First-principles data

hydroxylated monoclinic ZrO₂(1̄11) surface (4.5 bridging OH/nm²), surface O atom (bonded to 2 H and Zr; donating an H bond to S; 1.0 Å above the adsorbate-free surface's top heavy atom) beside reacted EtSH (split into C2H5S (on Zr) and H (on O)), 0.75 nm⁻² coverage by PBEsol ΔSCF on r2SCAN+rVV10 geometries (remark: its lab check passed, but had no case like this; other products may be lower) => O 1s XPS peak position on a binding-energy scale zeroed at the adsorbate-free surface's vacuum level and calibrated with one measured line 537.92 eV, E_B(O 1s) − E_B(substrate O 1s) 3.09 eV
clean W(110) surface, MoCl5 adsorbed on a full inhibitor layer of 1,2,4-triazole (bound by triazole → C2H3N3*; 2.7 per nm²), less one molecule per cell,, 1.48 nm² surface unit cell, gas-phase pressure of 10 Pa by transition-state theory on rev-vdW-DF2//r2SCAN+rVV10 (remark: not checked against measurements; with estimated vibrations) => log10 of the equilibrium fractional coverage of the molecular (non-dissociated) precursor state at 400 °C, ignoring its reactions 0.0
Al-doped polar orthorhombic HfO₂ (Pca2₁) with Al on 6.25% of cation sites and charge-compensating vacancies on 1.56% of O sites, single-domain (111) epitaxial film at -1% in-plane biaxial strain, single Hf₃₀Al₂O₆₃ SQS, 1 ∥ long axis, 3 ∥ polarization defined relative to the fluorite phase by LDA (remark: not checked against measurements) => effective d33 of a film clamped by its substrate, along the film normal -4.47 pm/V
silicon (100) surface, initially bare with p(2×2) buckled dimers, after adsorption of 6.8 × 10¹⁴ HCl molecules/cm², reaction HCl(g) → HCl(surface, split or whole), simulation cell with a 1.18 nm² cross-section parallel to the surface by RPBE//r2SCAN+rVV10 (remark: r2SCAN+rVV10 missed its lab check on metals; a rebuilt layer, which a real surface needn't reach) => mean energy change of the reaction on going from zero to this coverage -1.40 eV, mean energy of reaction for raising the coverage from 5.1 per nm² to this value -0.57 eV
the aqueous equilibrium [Rh(H2O)6]³⁺ ⇌ [Rh(OH)(H2O)5]²⁺ + H⁺ by LC-ωPBE-D3(BJ)/SMD//B3LYP-D4 with no outer waters and a literature proton hydration energy (remark: the same calculation in ωB97M-V/SMD missed its lab check; the method's mean absolute error on like measurements is 4.1 log units) => acid ionization constant (pK_a) at 25 °C -2.3
reaction Ni(CO)4* → Ni(CO)3* + CO* on Al/Ni-terminated NiAl(110) precovered with 4.3 CO per nm², 0.94 nm² of surface per periodic cell by harmonic transition-state theory on r2SCAN+rVV10//rev-vdW-DF2 (remark: the same calculation in rev-vdW-DF2 missed its lab check on clean surfaces' barriers; an adsorbed state may be short-lived; it may split as it lands; may be too fast, as any rise to the separated fragments isn't counted) => base-10 logarithm of the forward reaction rate constant in s⁻¹ at 200 °C 11.3, base-10 logarithm of the forward reaction rate constant in s⁻¹ at 300 °C 11.6, base-10 logarithm of the forward reaction rate constant in s⁻¹ at 400 °C 11.8
gaseous WF4(OSiMe3), name: tetrafluoro(trimethylsiloxo)tungsten by ωB97M-V//ωB97X-D3(BJ) (remark: not checked against measurements) => adiabatic ionization energy 7.46 eV
Ni₂Si (dinickel silicide) (Pnma), silicon-on-nickel-site plus nickel monovacancy pair by RPBE + transition-state theory with r2SCAN vibrations (remark: the same calculation in r2SCAN missed its lab check on diffusion in compounds) => log10 D_d ∥ b (defect diffusivity in cm²/s, T = 300 °C) -12.1
RuAl (ruthenium monoaluminide) (Pm3̄m), atomic site-swapping disorder, long-range order parameter S = 0.00, with 1 fully ordered and 0 fully disordered by PBEsol (remark: a cell changed shape, which a film might not allow) => mass density 7.67 g/cm3, ΔV/V_0 vs. the defect-free crystal with equal site count (uncertainty ≥ 0.5 percentage points) 5.1 %
amorphous In-Ga-Zn-O (In:Ga:Zn = 3:2:1), In atom (bonded to 5 O; 2.59 Å from the defect) at interstitial H (charge +1; as a hydroxyl; nearest metals In at 2.4 Å, In at 2.6 Å, Ga at 2.6 Å, Ga at 2.6 Å and Zn at 2.7 Å) by r2SCAN (remark: not checked against measurements; a learned potential made the glass; without the cell's charged background, about 0.2 eV higher per unit of positive charge; with the core hole its sign may differ) => In 1s BE shift (initial state only) vs. mean In BE of the defect-free film -0.01 eV, initial-state contribution to the In 1s binding energy shift, referenced to the same atom with no defect present 0.25 eV
Ga₂O₃ in the amorphous phase, Ga atom (bonded to 5 O; 3.20 Å from the defect) at an O vacancy holding two H (charge 0; as two H on metals; the missing O was bonded to 3 Ga; nearest metals Ga at 1.7 Å, Ga at 1.9 Å, Ga at 2.1 Å, Ga at 2.9 Å and Ga at 3.2 Å) by LAK on r2SCAN geometries (remark: such values missed their lab check; a learned potential made the glass; the sign means little, as η is near 1) => C_Q (e²qQ/h) of ⁷¹Ga -8.5 MHz
the gas-phase dissociative ionization e⁻ + SeH(iPr) → SeH + iPr⁺ + 2 e⁻ by B2GP-PLYP-D3(BJ)//ωB97X-D3(BJ) (remark: not checked against measurements) => thermochemical reaction threshold ΔE(0 K) 9.85 eV
the reaction 3 Rh(Me-amd)(CO)2(g) + 2 Si2H6(g) → Rh3Si4(s) + 3/2 CH3CHNCH3(g) + 3/2 CH3NCCH2(g) + 3 HCN(g) + 6 CO(g) + 9 H2(g), Me-amd: N,N'-dimethylacetamidinate by rev-vdW-DF2 (remark: this method missed its lab check, putting depositions too far uphill) => electronic energy change of the reaction, ΔE 5.65 eV, reaction Gibbs energy at 200 °C with all gaseous species at partial pressures of 1 bar -5.83 eV, reaction Gibbs energy at 300 °C with all gaseous species at partial pressures of 1 bar -7.88 eV, reaction Gibbs energy at 400 °C with all gaseous species at partial pressures of 1 bar -9.94 eV
the gas-phase oxidative addition IrCl3 + H2 → IrH2Cl3 by PBE0-D3(BJ)//ωB97X-D3(BJ) (remark: the same calculation in ωB97M-V missed its lab check on transition metals' reaction enthalpies; a species has a lower, rearranged form; strong spin-orbit coupling is left out) => Δ_rH(298 K) -56.1 kJ/mol
amorphous In-Ga-Zn oxide (In:Ga:Zn = 1:1:4), O atom (neighbours Ga at 1.79 Å (which has 4 O), Zn at 1.93 Å (4 O), Zn at 1.94 Å (4 O); 3.59 Å from the defect) at an O vacancy (charge +2; the missing O was bonded to 1 In, 1 Ga and 2 Zn; nearest metals Ga at 2.0 Å, Zn at 2.1 Å, Zn at 2.6 Å, In at 2.7 Å and Zn at 3.2 Å) by LAK ΔSCF on r2SCAN geometries (remark: not checked against measurements; a learned potential made the glass; includes a lasting rearrangement of the glass; without the cell's charged background, about 0.2 eV higher per unit of positive charge) => XPS chemical shift ΔE_b of the O 1s level relative to its mean in the defect-free film 0.06 eV
e + InFI → F + InI+ + 2e (dissociative ionization, gas phase) by ωB97M-V//ωB97X-D3(BJ) (remark: not checked against measurements) => thermochemical reaction threshold ΔE(0 K) 11.65 eV
hydroxylated (1̄11) surface of monoclinic HfO₂ with 2.3 terminal OH/nm² and 2.3 bridging OH/nm², band of the O-H stretch of hydrogen-bonded OH bonded to two Hf (one mode per cell) at the reacting site before the step Mo(CO)6 → Mo(CO)5* + CO, cell covering 1.3 square nanometres by r2SCAN+rVV10 => mean bond length ⟨r⟩ of the stretching bonds 0.997 angstrom, longitudinal interatomic force constant (Cartesian IFC) of the bond 34.0 eV/Å², H···O hydrogen-bond length 1.73 angstrom
bare cubic TaN(100), distorted, surface Ta atom (bonded to 5 N, and to Br of the adsorbate; 0.5 Å below the adsorbate-free surface's top heavy atom) beside reacted HBr (split into Br (on Ta) and H (on Ta)), coverage 0.65 per nm² by PBEsol ΔSCF on r2SCAN+rVV10 geometries (remark: its lab check passed, but had no case like this; the thin slab distorts; the surface is metastable, as it has a lower form; the slab is probably too thin, so it may be 0.4 eV off; other products may be lower) => E_B(Ta 4f7/2) − E_B(substrate Ta 4f7/2) -0.09 eV
product complex of the gas-phase reaction Hf(CH3)2Cp2 + Si(OH)(OSiH3)3 → Hf(CH3)Cp2(OH) + Si(CH3)(OSiH3)3, singlet; second reactant: a molecular model of a lone silanol; surface modeled: silica by ωB97X-D3(BJ) => silicon–carbon distance for the bond that the reaction forms 1.84 angstrom, Si-C Mayer bond order (bond formed by the reaction) 1.21
RhH* + H* -> Rh* + H₂* on rhodium(111) by optB88-vdW//rev-vdW-DF2 (remark: the same calculation in rev-vdW-DF2 missed its lab check) => activation barrier with respect to the separately adsorbed reactants 0.68 eV
aqueous [Ce(NH3)(H2O)8]⁴⁺, tricapped trigonal prismatic, singlet by ωB97M-V/SMD//B3LYP-D4 with no outer waters => Wiberg bond index between Ce and coordinated ammonia 0.55, lowest Wiberg index between cerium and an aqua ligand 0.43, largest Ce–water Wiberg bond order 0.46
amorphous In-Ga-Zn-O (In:Ga:Zn = 2:2:1), Ga atom (bonded to 4 O at 1.82 to 1.94 Å), quenched structure 1, no defects by r2SCAN with semicore states (remark: such values missed their lab check; a learned potential made the glass) => C_Q (e²qQ/h) of ⁷¹Ga 22.5 MHz
adsorbed layer of N(CH₃)₂ on Al-terminated Al₃Ti(110), 1.4 nm² of surface per periodic cell by rev-vdW-DF2 (remark: not checked against measurements) => average formation energy per adsorbate at a coverage of 0.7 nm⁻², relative to gas-phase CH₄, NH₃ and H₂ 0.75 eV, average formation energy per adsorbate at a coverage of 1.4 nm⁻², relative to gas-phase CH₄, NH₃ and H₂ 0.75 eV, average formation energy per adsorbate at a coverage of 2.1 nm⁻², relative to gas-phase CH₄, NH₃ and H₂ 0.78 eV, average formation energy per adsorbate at a coverage of 2.9 nm⁻², relative to gas-phase CH₄, NH₃ and H₂ 0.83 eV, average formation energy per adsorbate at a coverage of 3.6 nm⁻², relative to gas-phase CH₄, NH₃ and H₂ 0.90 eV, average formation energy per adsorbate at a coverage of 4.3 nm⁻², relative to gas-phase CH₄, NH₃ and H₂ 0.96 eV
*Rh(CH₂CHCH₂)₃ → *Rh(CH₂CHCH₂)₂(CH₂CHCH) + *H on the Al/Rh-terminated RhAl(110) facet by rev-vdW-DF2 (remark: this method missed its lab check; the barrier may be too low, as DFT didn't follow the whole path) => barrier height from the adsorbed reactant to the transition state 0.57 eV, saddle-point energy with respect to the gaseous reactant -0.23 eV
clean Mo(110) surface, full inhibitor layer of butylphosphonic acid (bound by BuPO3H2 → PC4H10O3* + ½ H2), grafting density 5.9 molecules/nm², 1.54 nm² simulation cell by r2SCAN+rVV10 => maximum pinhole diameter after loss of the most weakly bound molecule 0.2 angstrom, van der Waals footprint of the molecules as a fraction of the surface area 1, widest opening diameter 0.0 angstrom, ⟨z_top⟩ of the adsorbed molecules relative to the surface 8.9 angstrom
InGaZnO₄ in the amorphous phase, Ga atom (bonded to 5 O; 3.27 Å from the defect) at an O vacancy holding two H (charge 0; as two H on metals; the missing O was bonded to 3 In and 1 Zn; nearest metals In at 2.1 Å, In at 2.3 Å, Zn at 2.3 Å, In at 2.4 Å and Zn at 2.9 Å) by LAK on r2SCAN geometries (remark: such values missed their lab check; a learned potential made the glass; includes a lasting rearrangement of the glass) => C_Q (e²qQ/h) of ⁷¹Ga -21.5 MHz
pristine (100)-oriented Si₀.₅Ge₀.₅ surface with p(2×2)-ordered asymmetric dimers, one impact of a neutral 50 eV Ar atom, incident at 75° from the normal, on a line that passes 1.98 Å from Ge at the top and 1.95 Å from Si 0.9 Å below the top, slab at 0 K by r2SCAN molecular dynamics (remark: not checked against measurements; the error in the total energy is over a tenth of the energy lost; one trajectory, not a mean) => kinetic energy E_k of Ar after scattering from the surface 48.81 eV, fraction of incident energy retained by the reflected Ar 97.6 %
three-Ga-backed N dangling-bond trap near Si₃N₄ on polar-face GaN, 0.8 Å into the GaN from interface 2, the N face, (000-1), of GaN against Si3N4, total charge 0, reaction: N-H + H′2 → N-H′ + HH′ by r2SCAN + transition-state theory with a kT/h prefactor (remark: one path at one site in one model; an end point may not be fully relaxed; more than one step, with one saddle converged; not checked against measurements) => log10 k_−1 (k_−1 in s⁻¹, reverse step, ZPE-corrected) at 125 °C 4.8, log10 k_−1 (k_−1 in s⁻¹, reverse step, ZPE-corrected) at 400 °C 8.4
amorphous In-Ga-Zn-O (In:Ga:Zn = 10:1:1), In atom (bonded to 5 O; 3.08 Å from the defect) at interstitial H (charge -1; as a hydroxyl; nearest metals Ga at 2.4 Å, In at 2.8 Å, In at 3.0 Å, In at 3.1 Å and In at 3.1 Å) by LAK on r2SCAN geometries (remark: such values missed their lab check, which had only other elements; a learned potential made the glass; metals trap two of the electrons, and in HSE06 such forms are almost never as stable as charge +1; includes a lasting rearrangement of the glass) => ¹¹⁵In NQCC (C_Q) 136 MHz
β-Si3N4(0001) with 6.0 NH2 and 6.0 NH per nm², Ti atom (in C4H14N3Ti; bonded to 3 N, and to N of the surface) of the adsorbed product of the step N-Ti(NMe2)3* + NH3 → N-Ti(NH2)(NMe2)2* + HNMe2 (earlier: Ti(NMe2)4 binds at N-H and loses NMe2 as HNMe2), coverage 0.67 per nm² by HSE06 ΔSCF on r2SCAN+rVV10 geometries (remark: its lab check passed, but had no case like this; its calibration, in a metal, may not carry over; the product may have lower forms; less sure, as electrons probably drifted into a level that the hole pulls down; less sure for a transition metal in a compound) => Ti 2p3/2 XPS peak position on a binding-energy scale zeroed at the adsorbate-free surface's vacuum level and calibrated with one measured line 460.02 eV
the reaction cyclo[CH(SiI2)CHCHCHCH]* → cyclo[CH(SiI)CHCHCHCH]* + I* on Si-terminated PtSi(011) (axes b < a < c) by rev-vdW-DF2 (remark: not checked against measurements) => energy of reaction with all species adsorbed separately -0.30 eV
e + AlF₃(C₂H₄) → F + AlF₂(C₂H₄)+ + 2e (dissociative ionization, gas phase) by r2SCAN-D4//ωB97X-D3(BJ) (remark: not checked against measurements) => thermochemical reaction threshold ΔE(0 K) 13.63 eV